DFT results

compound & space group & functional & remark & ΔH$_{mix}$ relative to TaWS$_{4}$ (Cm) and NbWS$_{4}$ (Cm) [meV per atom] \\
\hline
ordered Ta$_{0.5}$Nb$_{0.5}$WS$_{4}$ & P1, no. 1 & revPBE & doubtful: it includes the strain energy of another functional's geometry & -0.573 \\